Task: estimate the r2SCAN+rVV10//rev-vdW-DF2 result for a CHC overlayer on Al-terminated D023-ZrAl3(110) (periodic surface cell of 1.47 square nanometres) (remark: not checked against measurements; the surface itself rearranges; lies above a mixture of thinner and denser layers in rev-vdW-DF2).
Answer: mean formation energy per adsorbate (10.9 per nm², against CH4(g) and H2(g)) 3.77 eV

Q: What does RPBE//rev-vdW-DF2 give for P adlayer on θ-CuAl2(101) (Al/Cu termination) (periodic surface cell of 1.41 square nanometres) (remark: not checked against measurements; the surface itself rearranges)?
A: The mean formation energy per adsorbate (6.4 per nm², against PH3(g) and H2(g)) is -0.48 eV and the mean formation energy per adsorbate (8.5 per nm², against PH3(g) and H2(g)) is -0.34 eV.

Q: What does RPBE//rev-vdW-DF2 give for a layer of adsorbed 2,4-pentanedionate on the Al-terminated (10-11) facet of Ni2Al3 (1.21 nm² cell, acac: acetylacetonate) (remark: not checked against measurements)?
A: The mean formation energy per adsorbate (0.8 per nm², against CH4(g), H2O(g) and H2(g)) is 4.36 eV, the mean formation energy per adsorbate (1.7 per nm², against CH4(g), H2O(g) and H2(g)) is 4.45 eV, the mean formation energy per adsorbate (2.5 per nm², against CH4(g), H2O(g) and H2(g)) is 4.62 eV and the mean formation energy per adsorbate (3.3 per nm², against CH4(g), H2O(g) and H2(g)) is 5.05 eV.

Task: estimate the rev-vdW-DF2 result for CN overlayer on Ir(100) (periodic surface cell of 1.19 square nanometres).
Answer: mean formation energy per adsorbate (10.1 per nm², against CH4(g), NH3(g) and H2(g)) 2.45 eV, mean formation energy per adsorbate (11.8 per nm², against CH4(g), NH3(g) and H2(g)) 2.76 eV and mean formation energy per adsorbate (13.4 per nm², against CH4(g), NH3(g) and H2(g)) 2.97 eV

Q: What does rev-vdW-DF2 give for the RhCp-covered Rh (100) surface (periodic surface cell of 1.82 square nanometres) (remark: not checked against measurements)?
A: The mean formation energy per adsorbate (0.6 per nm², against Rh(s), CH4(g) and H2(g)) is 4.39 eV, the mean formation energy per adsorbate (1.1 per nm², against Rh(s), CH4(g) and H2(g)) is 4.42 eV, the mean formation energy per adsorbate (1.7 per nm², against Rh(s), CH4(g) and H2(g)) is 4.40 eV, the mean formation energy per adsorbate (2.8 per nm², against Rh(s), CH4(g) and H2(g)) is 4.49 eV, the mean formation energy per adsorbate (3.3 per nm², against Rh(s), CH4(g) and H2(g)) is 4.54 eV and the mean formation energy per adsorbate (3.9 per nm², against Rh(s), CH4(g) and H2(g)) is 4.68 eV.

Q: What does RPBE//rev-vdW-DF2 give for an adlayer of acac on Al-terminated NiAl(100) (1.49 nm² cell, acac: acetylacetonate) (remark: not checked against measurements)?
A: The mean formation energy per adsorbate (0.7 per nm², against CH4(g), H2O(g) and H2(g)) is 4.11 eV, the mean formation energy per adsorbate (1.3 per nm², against CH4(g), H2O(g) and H2(g)) is 4.04 eV, the mean formation energy per adsorbate (2.0 per nm², against CH4(g), H2O(g) and H2(g)) is 4.12 eV, the mean formation energy per adsorbate (2.7 per nm², against CH4(g), H2O(g) and H2(g)) is 4.25 eV and the mean formation energy per adsorbate (3.3 per nm², against CH4(g), H2O(g) and H2(g)) is 4.73 eV.

Task: estimate the rev-vdW-DF2 result for C2H5 adsorbates on η2-CuAl(001) with Al/Cu termination, b < c < a axis convention (periodic surface cell of 1.23 square nanometres) (remark: not checked against measurements; the surface itself rearranges; a forced packing, past saturation).
Answer: mean formation energy per adsorbate (8.9 per nm², against CH4(g) and H2(g)) 1.53 eV

Q: What does optB88-vdW//rev-vdW-DF2 give for atomic O adlayer on Al/Ru-terminated RuAl(110) (periodic surface cell of 1.01 square nanometres) (remark: not checked against measurements)?
A: The mean formation energy per adsorbate (1.0 per nm², against O2(g)) is -3.25 eV, the mean formation energy per adsorbate (3.9 per nm², against O2(g)) is -3.28 eV, the mean formation energy per adsorbate (5.9 per nm², against O2(g)) is -3.28 eV and the mean formation energy per adsorbate (7.9 per nm², against O2(g)) is -3.29 eV.

Q: What does r2SCAN+rVV10//rev-vdW-DF2 give for an adlayer of TiCp on Si/Ti-terminated Ti5Si3(0001) (periodic surface cell of 1.44 square nanometres) (remark: not checked against measurements; at best metastable in rev-vdW-DF2; run without spin, with rev-vdW-DF2's change with spin added)?
A: The mean formation energy per adsorbate (4.9 per nm², against Ti(s), CH4(g) and H2(g)) is 4.87 eV.